alpha-Al₂O₃, C dopant on an O site neighboring a Zr dopant on an Al site, charge 0, spin 1/2, about C1 symmetry, nucleus: O with 4 Al at 1.86 to 1.97 Å, 2.63 Å from the atom with the most spin / DD-PBE0 on HSE06 geometries / isotropic part of the ¹⁷O hyperfine tensor: -23.9 MHz / anisotropic ¹⁷O hyperfine coupling constant b (A∥ = a + 2b): -5.17 MHz / C_Q(¹⁷O): 2.17 MHz / Voronoi atomic spin population ρ: 0.034 electrons
monoclinic ZrO₂ in P2₁/c, Ti dopant on a Zr site neighboring a missing O atom, charge -1, spin 1/2, on the O site with 3 Zr at a mean 2.09 Å, about C1 symmetry, nucleus: O with 2 Zr at 2.03 to 2.12 Å and 1 Ti at 2.04 Å, 2.04 Å from the atom with the most spin / PBEsol on HSE06 geometries / isotropic part of the ¹⁷O hyperfine tensor: 5.71 MHz / anisotropic ¹⁷O hyperfine coupling constant b (A∥ = a + 2b): -0.71 MHz / Voronoi atomic spin population ρ: 0.012 electrons
ordered Hf₀.₅Zr₀.₅O₂ in Pc, La dopant on a Zr site neighboring a Ta dopant on a Hf site, polar orthorhombic phase, Hf and Zr in alternate (001) planes, charge -1, spin 1/2, about C1 symmetry, nucleus: O with 1 Hf at 2.07 Å, 2 Zr at 2.19 to 2.20 Å and 1 Ta at 2.30 Å, 2.3 Å from the atom with the most spin / HSE / isotropic part of the ¹⁷O hyperfine tensor: 0.20 MHz / anisotropic ¹⁷O hyperfine coupling constant b (A∥ = a + 2b): -3.23 MHz / Voronoi atomic spin population ρ: 0.032 electrons / atomic p spin population ρ_p (PAW sphere): 0.007 electrons
monoclinic HfO2 in P21/c, Lu on Hf's site next to Ti on Hf's site, charge +2, spin 3/2, about C1 symmetry, nucleus: O with 3 Hf at 2.03 to 2.19 Å, 4.03 Å from the atom with the most spin / PBEsol on HSE06 geometries / isotropic part of the ¹⁷O hyperfine tensor: -3.58 MHz / anisotropic ¹⁷O hyperfine coupling constant b (A∥ = a + 2b): -4.99 MHz / C_Q(¹⁷O): -1.46 MHz / Voronoi atomic spin population ρ: 0.120 electrons